Simulation summary

Q: What does r²SCAN give for caesium lead bromide (CsPbBr3) (space group Cmcm, no. 63) (+1.2% biaxial strain in the (010) plane)?
A: The strain energy is 0.731 meV per atom and the average in-plane stress (tensile positive) is 0.254 GPa.

Task: estimate the GGA-PBEsol result for Ga3AlP4 (space group P-4m2) (+0.75% biaxial strain in the (001) plane).
Answer: strain energy 0.825 meV per atom and average in-plane stress (tensile positive) 1.007 GPa

Task: estimate the GFN1-xTB (tight binding) result for tungstenite (tungsten(IV) sulfide) (space group P63/mmc, no. 194) (+3% uniaxial strain along [11-20], other dimensions held) (remark: doubtful: it relaxed to a cell whose proportions differ from the given one's by over 8%).
Answer: strain energy 9.035 meV per atom and stress along the uniaxial loading direction (positive for tension) 5.418 GPa

Q: What does HSE give for Ta2Si3C4Ge (space group I-4m2, no. 119) (-4.5% biaxial strain in the (110) plane) (remark: doubtful)?
A: The strain energy is 42.97 meV per atom.

Q: What does MS1 give for Si2CSn (space group Fmm2) (+3.6% biaxial strain in the (001) plane, other dimensions held)?
A: The strain energy is 34.17 meV per atom and the average in-plane stress (tensile positive) is 7.790 GPa.

Q: What does GGA-PBEsol give for Mg2ZnO3 (space group I4/mmm, no. 139) (+1.6% uniaxial strain along [001])?
A: The strain energy is 1.376 meV per atom and the stress along the uniaxial loading direction (positive for tension) is 3.183 GPa.

Task: estimate the GGA-PBEsol result for InGaBP3 (space group P63mc) (-3% biaxial strain in the (0001) plane, other dimensions held).
Answer: strain energy 20.51 meV per atom and average in-plane stress (tensile positive) -6.214 GPa

Q: What does SevenNet-0 (machine-learned potential) give for ordered Hg0.2Zn0.8S (space group I-4, no. 82) (+0.8% biaxial strain in the (001) plane)?
A: The strain energy is 0.608 meV per atom and the average in-plane stress (tensile positive) is 0.564 GPa.

Q: What does MACE-MPA-0 (machine-learned potential) give for face-centered cubic palladium (+3.6% uniaxial strain along [110], other dimensions held)?
A: The strain energy is 11.96 meV per atom and the stress along the uniaxial loading direction (positive for tension) is 6.402 GPa.

Task: estimate the SCAN+rVV10 result for ScGaAlN3 (space group Imm2) (+1.5% uniaxial strain along [010]).
Answer: strain energy 1.956 meV per atom and stress along the uniaxial loading direction (positive for tension) 3.770 GPa

Task: estimate the CHGNet 0.3.0 (machine-learned potential) result for Sr2CuZnO4 (space group P4/mmm, no. 123) (+2% biaxial strain in the (001) plane).
Answer: strain energy 6.174 meV per atom and average in-plane stress (tensile positive) 3.037 GPa

Q: What does r²SCAN give for ordered Ga0.125Al0.875N (space group Cmmm, no. 65) (+1% biaxial strain in the (001) plane)?
A: The strain energy is 3.514 meV per atom and the average in-plane stress (tensile positive) is 6.832 GPa.